DFT results

- (001)-oriented monoclinic HfO2 with an aminated surface of 3.8 NH2 bridges and 3.8 OH bridges per nm², MoO2Cl2 adsorbed on a full inhibitor layer of aniline (bound by aniline + NH2* → C6H6N* + NH3; 3.8 per nm²), less one molecule per cell,, 1.06 nm² supercell: transition-state theory on r2SCAN+rVV10 (remark: not checked against measurements; the slab has a lower form; with estimated vibrations) Arrhenius desorption activation energy of the intact molecule at 400 °C 1.56 eV, log10 of the pre-exponential for desorption of the adsorbed molecule without reaction, in s⁻¹, at 400 °C 18.6, log10 k_des (k_des in s⁻¹) for desorption of the intact molecule at 250 °C 3.5, log10 k_des (k_des in s⁻¹) for desorption of the intact molecule at 400 °C 6.9, log10 k_des (k_des in s⁻¹) for desorption of the intact molecule at 550 °C 9.0